{"formula": "Sc4BiTeSeS", "sg": "P2/m", "xc": "DFT-r2SCAN", "average Bi-site bond length (6 nearest neighbors) [angstrom]": 2.926}
{"formula": "CrBi3Se6S2", "sg": "C2/m", "xc": "r²SCAN+rVV10", "average Bi-site bond length (6 nearest neighbors) [angstrom]": 2.860}
{"formula": "BiNbO4", "sg": "P2/c", "xc": "DFT-HSE06", "average Bi-site bond length (6 nearest neighbors) [angstrom]": 2.377}
{"formula": "Ta2Nb4As3Bi3", "sg": "Cm", "xc": "DFT-r2SCAN", "average Bi-site bond length (6 nearest neighbors) [angstrom]": 2.857}